1. 3C-SiC crystal (F-43m) with 3.0×10²¹ titanium atoms per cubic centimeter incorporated on 6.25% of its silicon sites, periodically doped with neutral impurities, r2SCAN cell parameters from before doping, excluding SOC: TASK on r²SCAN geometries (remark: not checked against measurements) ⟨E⟩ − E_VBM of the lowest Ti d conduction-band level 3.49 eV, E_d,min − E_V for the lowest Ti d level in the conduction band 2.91 eV, upper edge of the lowest Ti d resonance inside the conduction band, referenced to the VBM 4.11 eV, electron filling of the lowest Ti d-derived level in the conduction band 0.0 %, localisation on the Ti atom of the lowest Ti d band in the conduction band 69 %